DFT results

With PBEsol+DMFT, we obtain for La on the Mo site (LaMo) in 2H-MoSe₂ (P6₃/mmc, #194) (with 25% lanthanum) a maximum dynamically screened moment of a d shell in the paramagnetic state of 0.000 μ_B and a largest equal-time local magnetic moment of any d shell of 1.773 μ_B. With MACE-MPA-0 (machine-learned potential), we obtain for the monoclinic Ti₃Te₄(110) surface (C2/m, #12) (3.6 Å thick film) a γ_surf of 0.54 J m-2. With SevenNet-l3i5 (machine-learned potential), we obtain for rhombohedral ordered Mg₀.₄Zn₀.₆S₀.₄Te₀.₆ (R3m, #160) (remark: without LO-TO splitting) a maximum zone-center phonon frequency (no LO-TO splitting) of 293 1/cm. Calculations on the rhombohedral Sn₄CuNi₂(10-11) surface (R-3m, #166) (3.6 Å thick film) with DFT (r2SCAN) yield a mean nearest-neighbor separation of 2.532 Å, a slab thickness d between the centres of the outermost atoms of 1.748 Å and a min. internuclear distance of 2.516 Å.